## gallium phosphide, O substituting for P complexed with Si substituting for Ga, energetically preferred configuration in each charge state
DD-r2SCAN results
remark: not checked against measurements
relaxation volume in charge state 0: -16.9 Å3
lower bound over defect orientations of the formation energy change per unit tensile biaxial strain in the (001) plane, defect charge 0: 17 meV/%
maximum dE_f/dε over defect orientations for biaxial tensile strain in the (001) plane, charge state 0: 296 meV/%
minimum ∂E$_{form}$/∂ε over orientations, uniaxial tension along [110] with lateral relaxation, charge state 0: -13 meV/%
maximum ∂E$_{form}$/∂ε over orientations, uniaxial tension along [110] with lateral relaxation, charge state 0: 167 meV/%

## oxygen vacancy near the Al$_2$O$_3$/Al$_{0.25}$Ga$_{0.75}$N(0001) interface, 1.1 Å into the amorphous Al2O3 from interface 1, the Ga face, (0001), of Al0.25Ga0.75N against Al2O3, total charge +1, reaction: H in the O vacancy → the vacancy + H on a nearby anion
HISS results
remark: one path at one site in one model; the products have a lower arrangement; no saddle lies above both ends; not checked against measurements
reverse energy barrier: 0.00 eV

## a-SiO$_2$ slab with 4.1 surface OH per nm², reaction Mo(CO)6 → Mo(CO)5* + CO at a full inhibitor layer of butyltrihydroxysilane (bound by Si(nBu)(OH)3 + H* → SiC4H11O2* + H2O; 2.8 per nm²), simulation cell cross-section 1.45 nm²
r2SCAN+rVV10 results
remark: not checked against measurements; from a constrained structure, not a true saddle; one patch of a glass that a learned potential made; the slab has a lower form
apparent barrier (transition state vs. separated reactants): 1.15 eV
energy barrier with respect to the adsorbed state: 1.82 eV
inhibitor-induced shift in transition-state energy (inhibited minus uninhibited surface, each at its best site): 0.78 eV

## bare TiC(100) surface, HfCl4 adsorbed, lateral cell area 1.21 nm², under 10 Pa of gas
transition-state theory on rev-vdW-DF2//r2SCAN+rVV10 results
remark: not checked against measurements
log10 of the equilibrium fractional coverage by the intact molecule at 250 °C, ignoring reactions: 0.0

## In-Ga-Zn oxide (amorphous, 2:1:1 metal atomic ratio), Ga atom (bonded to 5 O; 3.69 Å from the defect) at an O vacancy (charge +2; the missing O was bonded to 1 In, 1 Ga and 2 Zn; nearest metals Zn at 1.9 Å, Ga at 2.0 Å, In at 2.0 Å, Zn at 2.7 Å and Zn at 3.7 Å)
r2SCAN results
remark: such values missed their lab check; a learned potential made the glass; includes a lasting rearrangement of the glass
C_Q(⁷¹Ga): -18.1 MHz
EFG asymmetry parameter η: 0.23

## monoclinic hafnia, Fe in an interstitial position, net charge +1, spin state S = 3/2, defect symmetry ~Ci
r2SCAN on HSE06 geometries results
total spin population on the Fe atoms: 2.89 electrons
total spin population on the Hf atoms: -0.11 electrons
total spin population on the O atoms: 0.22 electrons

## gaseous WO2Br2, name: dibromodioxotungsten
ωB97M-V without VV10//ωB97X-D3(BJ) results
remark: not checked against measurements
mean static electronic polarizability ⟨α⟩: 12.7 Å3

## transition state of the gas-phase protolysis MoO2Br2 + (CH3)2NNH2 → MoO2(CH3N(CH3)NH)Br + HBr, on the singlet potential energy surface
ωB97X-D3(BJ) results
forming H–Br bond length: 1.84 angstrom
Mayer bond order of the developing hydrogen–bromine bond: 0.50

## rearranged form of amorphous Al2O3 with F, after adsorbing 1.8 HF per nm², removal of one surface atom as AlF3(g), 1.11 nm² cell
HSE06//r2SCAN+rVV10 results
remark: not checked against measurements; a rebuilt layer, which a real surface needn't reach; an upper bound; one patch of a glass that a learned potential made
energy of removal at the most favourable site found, using surface ligands where any are needed: 2.62 eV

## InGaZnO$_4$ (amorphous), O atom (bonded to 1 In, 1 Ga and 1 Zn; 2.73 Å from the defect) at interstitial H (charge -1; as a hydroxyl; nearest metals Zn at 2.3 Å, Ga at 2.3 Å, Ga at 2.5 Å, Ga at 2.6 Å and Zn at 2.9 Å)
LAK on r2SCAN geometries results
remark: such values missed their lab check; a learned potential made the glass; it may ionize in a larger cell; metals trap two of the electrons, and in HSE06 such forms are almost never as stable as charge +1
C_Q(¹⁷O): -4.28 MHz

## dissociation of adsorbed MoO$_2$I$_2$ into adsorbed MoO$_2$I and I on C-precovered Mo(110) (8.9 C atoms per nm²), cell cross-section 1.12 nm^2
RPBE//rev-vdW-DF2 results
remark: the layer has a lower arrangement that the search missed; the surface itself rearranges; the layer rearranges into a higher form than its reference, and a lower one may exist; may include a further rebuilding of the surface
transition-state energy relative to the gas-phase reactant: -4.42 eV

## O-transfer step from adsorbed CH$_3$N(C)CH$_2$CH(CH$_2$)O to the Ni(111) surface, CH$_3$N(C)CH$_2$CH(CH$_2$)O* → CH$_3$N(C)CH$_2$CHCH$_2$* + O*
optB88-vdW//rev-vdW-DF2 results
remark: the same calculation in rev-vdW-DF2 missed its lab check
activation energy from the adsorbed reactant: 0.42 eV